rev-vdW-DF2+SOC gives VOsPt2 [P4/mmm] a DOS near EF (about ±0.2 eV) of 0.936 states/eV per atom, a largest local spin magnetic moment μ_spin of 0.412 μ_B and a maximum absolute site-resolved orbital moment m_orb of 0.018 μ_B. PBEsol gives Sn2Ag [P6_3/mmc] (on the lattice of AgIn2) a DOS near EF (about ±0.2 eV) of 0.414 states/eV per atom, a directionally averaged bare plasma frequency of 8.002 eV, an in-plane Drude plasma frequency of 8.152 eV, an intraband plasma energy for polarisation parallel to the c axis of 7.692 eV, a direction-averaged ρλ of 9.084 10⁻¹⁶ Ω m² and a ρ0λ within the basal plane of 8.804 10⁻¹⁶ Ω m². rSCAN predicts that Al3Sr2Ge [R-3m] has a DOS near EF (about ±0.2 eV) of 0.400 states/eV per atom. PBEsol gives AuMgSr2 [Amm2] a DOS near EF (about ±0.2 eV) of 0.668 states/eV per atom, a mean carrier speed at the Fermi energy of 4.077 10⁵ m/s, a Hill-averaged shear modulus GH of 10.95 GPa, an aggregate Young's modulus Y (VRH) of 29.11 GPa, a directionally averaged bare plasma frequency of 3.513 eV and a direction-averaged ρλ of 22.07 10⁻¹⁶ Ω m². r2SCAN gives WC-type RuB a DOS near EF (about ±0.2 eV) of 0.260 states/eV per atom, a mean carrier speed at the Fermi energy of 7.050 10⁵ m/s, a Hill-averaged shear modulus GH of 192.5 GPa, an aggregate Young's modulus Y (VRH) of 482.1 GPa, a stiffness matrix element C11 of 562.5 GPa and a stiffness matrix element C12 of 191.0 GPa. LDA gives PdRhHf4 [P4/mmm] a DOS near EF (about ±0.2 eV) of 0.690 states/eV per atom. HSE12 gives Ca2LaC2 [R-3m] (on the lattice of Ca2LaN2) a DOS near EF (about ±0.2 eV) of 0.683 states/eV per atom. r2SCAN predicts that PdZrGe [P6_3mc] has a DOS near EF (about ±0.2 eV) of 0.268 states/eV per atom, a directionally averaged bare plasma frequency of 2.072 eV, an in-plane Drude plasma frequency of 2.242 eV, an intraband plasma energy for polarisation parallel to the c axis of 1.679 eV, a direction-averaged ρλ of 45.01 10⁻¹⁶ Ω m² and a ρ0λ within the basal plane of 46.07 10⁻¹⁶ Ω m².